Simulation summary

Formula, Symmetry, System, Functional, Remark, Result
HfZrO4, "Pc, #7", "substitutional silicon on the hafnium site paired with substitutional tantalum on the hafnium site, polar orthorhombic phase, Hf and Zr in alternate (001) planes, charge +1, C1 symmetry, local vibrational mode: the 3rd highest of 3", RPBE at r²SCAN's lattice, "its lab check passed, but had no case like this; may lie within the host's longitudinal optical band", ω_harm 770 cm-1
AlAs, -, "substitutional silicon on the aluminum site paired with an aluminum monovacancy, charge -2, atom: Si with 4 As at 2.33 to 2.42 Å, part of the defect", r²SCAN ΔSCF, such values missed their lab check; one k-point can split like atoms by about 0.3 eV; the frozen core may make Si's shifts 10 to 20% too large, Si 2p initial-state CLS vs. Si_Al (q = +1) -1.11 eV
gaseous HfCl3(OEt), -, name: trichloro(ethoxo)hafnium, binary-encounter-Bethe (BEB) theory on G0W0 levels//ωB97X-D3(BJ), not checked against measurements, Maxwell-averaged electron ionisation rate coefficient ⟨σv⟩ at Te = 2 eV 3.3e-16 m³/s; Maxwell-averaged electron ionisation rate coefficient ⟨σv⟩ at Te = 3 eV 3.4e-15 m³/s; Maxwell-averaged electron ionisation rate coefficient ⟨σv⟩ at Te = 5 eV 2.6e-14 m³/s; Maxwell-averaged electron ionisation rate coefficient ⟨σv⟩ at Te = 10 eV 1.4e-13 m³/s
amorphous Ga-Zn oxide (Ga:Zn = 2:1), -, "O atom (bonded to 1 Ga and 3 Zn at 1.89 to 2.14 Å), defect-free, quenched sample 4", HSE06 on r²SCAN geometries, such values missed their lab check; a learned potential made the glass, ¹⁷O quadrupole coupling C_Q (eQV_zz/h) 2.90 MHz
ZnO, -, "substitutional silver on the zinc site paired with substitutional fluorine on the oxygen site, charge +1, spin 1/2, about Cs symmetry, nucleus: Zn with 4 O at 1.96 to 1.99 Å, 3.25 Å from the atom with the most spin, mean of 2 alike", DD-PBE0 on HSE06 geometries, -, zinc-67 nuclear quadrupole coupling constant (NQCC) 4.99 MHz; spin density integrated over the atom's Voronoi cell 0.000 electrons
gas-phase dissociative electron attachment e⁻ + Co(MeCp)(chd) → Co(MeCp)⁻ + chd, -, "chd: 1,3-cyclohexadiene", B2GP-PLYP-D3(BJ)//ωB97X-D3(BJ), not checked against measurements, thermochemical reaction threshold ΔE(0 K) 2.91 eV
Si2N2O, "Cmc21, #36", "substitutional cobalt on the silicon site, charge +1, spin 3, about C1 symmetry, nucleus: O with 1 Si at 1.63 Å and 1 Co at 1.74 Å, 1.74 Å from the atom with the most spin", r²SCAN on HSE06 geometries, in a test radical the isotropic part was over 25% off the all-electron value, a_iso(¹⁷O) -18.6 MHz; ¹⁷O dipolar hyperfine coupling T (A∥ = a_iso + 2T) -3.81 MHz
a-In-Zn-O (cation ratio In:Zn = 1:5), -, "O atom (bonded to 4 Zn; 3.19 Å from the defect) at interstitial H (charge +1; as a hydroxyl; nearest metals Zn at 2.3 Å, Zn at 2.4 Å, Zn at 2.8 Å, Zn at 2.8 Å and Zn at 2.8 Å)", r²SCAN, such values missed their lab check; a learned potential made the glass, ¹⁷O quadrupole coupling C_Q (eQV_zz/h) 2.19 MHz; EFG tensor asymmetry 0.70
amorphous InGaZnO4 quenched at 3 K/ps, -, "O atom (bonded to 2 Ga and 2 Zn at 1.84 to 2.14 Å), defect-free, quenched sample 6", r²SCAN, "such values missed their lab check; a learned potential made the glass; the sign means little, as η is near 1", ¹⁷O quadrupole coupling C_Q (eQV_zz/h) -1.88 MHz; EFG tensor asymmetry 0.94
a-In-Ga-O (cation ratio In:Ga = 1:1), -, "O atom (neighbours Ga at 1.87 Å (which has 5 O), In at 2.09 Å (5 O), In at 2.12 Å (5 O); 2.28 Å from the defect) at an O vacancy (charge +2; the missing O was bonded to 2 In and 2 Ga; nearest metals Ga at 2.0 Å, Ga at 2.1 Å, In at 2.4 Å, In at 2.5 Å and Ga at 3.2 Å)", r²SCAN, "not checked against measurements; a learned potential made the glass; without the cell's charged background, about 0.2 eV higher per unit of positive charge; with the core hole its sign may differ", initial-state O 1s core-level shift (CLS) from the mean O binding energy in the defect-free film -0.14 eV; initial-state chemical shift of the O 1s XPS binding energy from the same atom's defect-free value 0.58 eV
amorphous In-Ga-Zn oxide (In:Ga:Zn = 2:1:3), -, "O atom (bonded to 2 In and 1 Ga; 2.96 Å from the defect) at interstitial H (charge -1; as H on metal; nearest metals Zn at 1.7 Å, In at 1.9 Å, Zn at 2.9 Å, Zn at 3.4 Å and Ga at 3.5 Å)", HSE06 on r²SCAN geometries, such values missed their lab check; a learned potential made the glass; usually not the lowest form at this charge; includes a lasting rearrangement of the glass, ¹⁷O quadrupole coupling C_Q (eQV_zz/h) 4.78 MHz
gaseous SnEtCl3, -, name: trichloro(ethyl)tin, G0W0@ωB97X-D3(BJ)//ωB97X-D3(BJ), not checked against measurements, "binding energy of occupied level 8, counted from the highest, with levels of like energy grouped 14.2 eV; binding energy of occupied level 9, counted from the highest, with levels of like energy grouped 15.4 eV; binding energy of occupied level 10, counted from the highest, with levels of like energy grouped 16.4 eV; binding energy of occupied level 11, counted from the highest, with levels of like energy grouped 17.0 eV; binding energy of occupied level 12, counted from the highest, with levels of like energy grouped 21.3 eV; binding energy of occupied level 13, counted from the highest, with levels of like energy grouped 24.7 eV"